Calculated properties

compound, space group, system, functional, remark, result
reaction Ni(Me-amd)2* → Ni(CH3NC(CH3)NCH2)(Me-amd)* + H* on Ni/Si-terminated NiSi(111) precovered with 2.6 H per nm², -, "1.54 nm² cell, Me-amd: N,N'-dimethylacetamidinate", harmonic transition-state theory on optB88-vdW//rev-vdW-DF2, "the same calculation in rev-vdW-DF2 missed its lab check on clean surfaces' barriers; may be too fast, as any rise to the separated fragments isn't counted", "log10 of the forward rate constant in s⁻¹ (200 °C) 2.1; log10 of the forward rate constant in s⁻¹ (300 °C) 4.0; log10 of the forward rate constant in s⁻¹ (400 °C) 5.3; log10 of the reaction probability per collision from the gas (300 °C, if the layer doesn't block it) 0.0"
OH⁻ attack on a Ge(SiH3)(OH)F-SiH3 cluster representing SiGe with Ge–Si bond rupture in aqueous medium, -, "3 added explicit waters, c(etchant) = 1 mol/L, along the associative path", r²SCAN-D4/SMD//B3LYP-D4, this method missed its lab check; the change with temperature is unreliable; ωB97M-V's barriers for Ge and SiGe are far above those from measured etch rates, "log10 of the Eyring rate per bond in s⁻¹ (80 °C, 1 mol/L of etchant) 0.1"
rutile TiO2, P42/mnm, "Pt on Ti's site, charge +2, spin 1, about C1 symmetry, nucleus: Ti with 6 O at 1.81 to 2.14 Å, 2.14 Å from the atom with the most spin, mean of 2 alike", PBEsol on HSE06 geometries, -, net spin on the atom (in its Voronoi cell) -0.010 electrons
amorphous oxide with a metal composition of In:Ga:Zn = 2:3:1, -, "O atom (bonded to 2 Ga and 1 Zn; 3.28 Å from the defect) at an O vacancy (charge +2; the missing O was bonded to 3 In and 1 Ga; nearest metals In at 2.4 Å, In at 2.4 Å, In at 2.5 Å, Ga at 2.6 Å and Ga at 2.6 Å)", r2SCAN, "not checked against measurements; a learned potential made the glass; includes a lasting rearrangement of the glass; without the cell's charged background, about 0.2 eV higher per unit of positive charge; with the core hole its sign may differ", initial-state O 1s binding-energy shift (relative to its element's mean in the defect-free film) -0.20 eV; initial-state O 1s binding-energy shift (relative to the same atom without the defect) -0.01 eV
α-Al2O3, -, "pair made of an Y substitutional on Al and a Zn substitutional on Al (YAl–ZnAl), charge +2, spin 3/2, about C1 symmetry, nucleus: O with 3 Al at 1.87 to 2.01 Å, 4.75 Å from the atom with the most spin", HSE06, the ground state is unsure, principal ¹⁷O hyperfine value (smallest in size) 20.9 MHz; principal ¹⁷O hyperfine value (middle in size) 21.0 MHz; principal ¹⁷O hyperfine value (largest in size) -86.3 MHz; core-polarization part of the isotropic ¹⁷O hyperfine coupling 30.1 MHz
CuAl2, I4/mcm, "free-standing 0.75 nm thick (101) film, 12 atomic layers, both faces Al-terminated and cut 0.34 Å above the next Cu layer, with 4.3 F atoms/nm² adsorbed in an ordered layer on the top face", RPBE on rescaled r²SCAN geometries, not checked against measurements, "adsorption energy per F atom (against ½ F2, negative if bound, without zero-point energy) -3.99 eV"
"freestanding (100)-oriented ZrO2 thin film 6 cation layers thick, cut from the ferroelectric orthorhombic Pca2_1 phase", -, "polar c axis, 1×2 lateral cell of 51 Å², no passivation, 1 substitutional Hf on Zr in the first cation layer", r²SCAN on r²SCAN+rVV10 geometries, the same calculation in r2SCAN+rVV10 missed its lab check; the doped film is only metastable; the doped film is only metastable with the dopants in the middle, segregation energy from the film's middle (negative if favorable) 0.075 eV per Hf
m-ZrO2, -, "pair made of a F substitutional on O and F in an interstitial position (F_O–F_i), charge -1, spin 1/2, on the O site with 3 Zr at a mean 2.09 Å, about C1 symmetry, nucleus: Zr with 6 O at 2.13 to 2.30 Å and 2 F at 2.31 to 2.52 Å, with the most spin", DD-PBE0 on HSE06 geometries, not checked against measurements, quadrupole coupling eQVzz/h of ⁹¹Zr 43.2 MHz
gaseous Ni(CO)2(PH3), -, name: dicarbonyl(phosphine)nickel, binary-encounter-Bethe (BEB) theory on G0W0 levels//ωB97X-D3(BJ), not checked against measurements, "electron-impact ionization rate coefficient (Maxwellian electrons, kT = 2 eV) 7e-16 m³/s; electron-impact ionization rate coefficient (Maxwellian electrons, kT = 3 eV) 4e-15 m³/s; electron-impact ionization rate coefficient (Maxwellian electrons, kT = 5 eV) 2.1e-14 m³/s; electron-impact ionization rate coefficient (Maxwellian electrons, kT = 10 eV) 1e-13 m³/s"
regular Si–O bond in the interfacial region of SiO2 on 4H-SiC(11-20), -, "0.2 Å into the 4H-SiC from interface 1, total charge 0, reaction: Si-O + H2O → Si-OH + H-O", HISS, one path at one site in one model; may include a change elsewhere in the stack; the products have a lower arrangement; not checked against measurements, energy of the final state relative to the neutral site alone and H2O in the gas 1.92 eV
Mg3CdTe4, P-43m, "C substitutional on Mg (CMg), chemically ordered alloy", DD-RSH-CAM, -, "distance from the C atom to its nearest neighbour, Te (charge +2) 2.24 Å; displacement of the C atom from the lattice site (charge +2) 0.06 Å; distance from the C atom to its nearest neighbour, Te (charge +1) 2.32 Å; displacement of the C atom from the lattice site (charge +1) 0.03 Å; distance from the C atom to its nearest neighbour, Te (charge -1) 2.15 Å; displacement of the C atom from the lattice site (charge -1) 1.82 Å"
non-crystalline InGaZnO4 formed by cooling at 270 kelvin per picosecond, -, "O atom (neighbours Zn at 1.89 Å (which has 4 O), Zn at 1.94 Å (4 O), Zn at 2.08 Å (5 O), In at 2.11 Å (6 O)), melt-quench model no. 7, without defects, 1 eV smearing, energy calibration from the experimental ZnO peak position", r²SCAN with a full core hole, not checked against measurements; a learned potential made the glass, peak cross-section of the O K-edge absorption (1st of 4 peaks) 0.90 Mb; peak cross-section of the O K-edge absorption (2nd of 4 peaks) 0.79 Mb; peak cross-section of the O K-edge absorption (3rd of 4 peaks) 1.00 Mb; peak cross-section of the O K-edge absorption (4th of 4 peaks) 0.49 Mb
"InP(110) slab, initially bare, with F surface coverage of 16.3 atoms per square nanometre", -, "removal of one surface atom as PF3(g), periodic surface cell, 1.47 nm² in area", r²SCAN+rVV10, "not checked against measurements; a rebuilt layer, which a real surface needn't reach; an upper bound", "removal energy (at the easiest site found, with any ligands taken from the surface) 1.44 eV"
model 2 of an amorphous SiO2 film on amorphous InGaZnO4, -, "O atom (bonded to 1 Zn at 1.90 Å, 1 Mg at 1.96 Å and 1 In at 2.07 Å; bonded to the added Mg; 2.1 Å into the amorphous InGaZnO4 from the interface) at Mg on Ga's site with added H (charge 0; 3.3 Å into the amorphous InGaZnO4 from the interface) in a stack", r²SCAN ΔSCF on HSE06 geometries, atoms' shifts narrowly missed their lab check; one small model of the interface, core-level O 1s binding-energy shift (relative to the same atom without the defect) -0.60 eV
ionization equilibrium [Pt(NO3)(H2O)3]⁺ ⇌ H⁺ + [Pt(NO3)(OH)(H2O)2] in aqueous media, -, "ligand, in any protonation state: nitrate", ωB97M-V/SMD//B3LYP-D4 with no outer waters and a literature proton hydration energy, this method missed its lab check; the method's mean absolute error on like measurements is 4.1 log units, pKa at 25 °C -1.6; standard Gibbs energy of reaction at 25 °C -9.1 kJ/mol
hydroxylated (101) face of α-cristobalite SiO2 with 4.9 OH nm⁻² present as single silanols, -, "band of the symmetric Si-O stretch of O bonded to two Si (mixed with the symmetric Si-C stretch of CH3 bonded to Si; motion of the slab's own bonds; one mode per cell) at the reacting site after the step O-H* + SiMe2(NMe2)2 → O-SiMe2(NMe2)* + HNMe2, computational cell 1.6 nm² in area", r²SCAN+rVV10, the product may have lower forms, mean length of the stretching bonds 1.627 Å; Cartesian force constant between the bond's two atoms (along the bond) 25.5 eV/Å²